First-principles data

Calculations on a freestanding sheet of orthorhombic GeS (Pnma) (1L) with DFT (LDA) (remark: doubtful) yield a directional harmonic mean hole mass ⟨1/m_h*⟩⁻¹ of 0.735 mₑ. Calculations on a freestanding sheet of ordered GaTe₀.₅Se₀.₅ (P6₃mc) (3 monolayers) with r2SCAN+D3(BJ) yield a directional harmonic mean hole mass ⟨1/m_h*⟩⁻¹ of 1.760 mₑ. Calculations on Ge₂Bi₃SbTe₈ (Pm) with rev-vdW-DF2 yield a directional harmonic mean hole mass ⟨1/m_h*⟩⁻¹ of 0.080 mₑ. Calculations on Zn₄TeSeS₂ (P-42m) with DFT-PBEsol yield a directional harmonic mean hole mass ⟨1/m_h*⟩⁻¹ of 0.249 mₑ, a Hill shear modulus of 29.13 GPa, a Young's modulus (Voigt–Reuss–Hill average) of 76.19 GPa, a highest phonon frequency at q = 0 for the cell used in the calculation of 284.7 cm-1, a formation energy referenced to the P-43m phases of Zn₄Te₃Se and Zn₄SeS₃ of 33.76 meV atom⁻¹ and a Poisson's ratio (Hill) of 0.308. Calculations on W₃Te₅S (Cm) with rev-vdW-DF2 yield a directional harmonic mean hole mass ⟨1/m_h*⟩⁻¹ of 1.341 mₑ and a formation energy referenced to the R3m phases of WS₂ and WTe₂ of 15.63 meV atom⁻¹. With AM05, we obtain for Zn₃Mg₃Te₅Se (P31m) a directional harmonic mean hole mass ⟨1/m_h*⟩⁻¹ of 0.369 mₑ and a formation energy referenced to the P3m1 phases of MgZnTe₂ and MgZnSe₂ of 20.67 meV atom⁻¹. With optB88-vdW, we obtain for Ti₄PbCaBa₂O₁₂ (I4mm) (remark: doubtful) a directional harmonic mean hole mass ⟨1/m_h*⟩⁻¹ of 1.628 mₑ. With GLLB-SC, we obtain for CdMg₃H₅F₃ (Amm2) a directional harmonic mean hole mass ⟨1/m_h*⟩⁻¹ of 1.206 mₑ. With rev-vdW-DF2, we obtain for ZrHf₂S₂Se₄ (Cm) a directional harmonic mean hole mass ⟨1/m_h*⟩⁻¹ of 0.329 mₑ. Calculations on a freestanding sheet of Sn₃Se₂S₄ (P-1) (1L) with PBE+D3(BJ) yield a directional harmonic mean hole mass ⟨1/m_h*⟩⁻¹ of 0.452 mₑ. With DFT (r2SCAN), we obtain for InAl₂Ga₃N₆ (P31m) a directional harmonic mean hole mass ⟨1/m_h*⟩⁻¹ of 0.529 mₑ, a Hill shear modulus of 107.8 GPa, a Young's modulus (Voigt–Reuss–Hill average) of 272.1 GPa, a highest phonon frequency at q = 0 for the cell used in the calculation of 748.6 cm-1, a Poisson's ratio (Hill) of 0.263 and an empirical Vickers hardness estimate of 16.27 GPa. With rev-vdW-DF2, we obtain for a freestanding sheet of δ-GaSe (P6₃mc) (4 monolayers) a directional harmonic mean hole mass ⟨1/m_h*⟩⁻¹ of 2.303 mₑ. With DFT-PBE, we obtain for SbCrO₃ (R32) (remark: doubtful: the gap is so narrow that the bands may be inverted) a directional harmonic mean hole mass ⟨1/m_h*⟩⁻¹ of 0.538 mₑ. With DFT-PBEsol, we obtain for Sr2CaMgF8 (I4/mmm) a directional harmonic mean hole mass ⟨1/m_h*⟩⁻¹ of 2.284 mₑ. Calculations on SnHf₂GeSi₄O₁₆ (P-4m2) with DFT-PBE yield a directional harmonic mean hole mass ⟨1/m_h*⟩⁻¹ of 2.197 mₑ and a formation energy referenced to the I-4m2 phases of HfSnSi₂O₈ and HfGeSi₂O₈ of 5.030 meV atom⁻¹. Calculations on Zn₂Mg₂CdO₅ (Cm) with PBE+D4 (remark: doubtful) yield a directional harmonic mean hole mass ⟨1/m_h*⟩⁻¹ of 0.713 mₑ.